{"formula": "orthorhombic CrCo", "sg": "Pnma, no. 62", "xc": "DFT-LDA", "density of states within about 0.2 eV of the Fermi energy [states/eV per atom]": 1.175}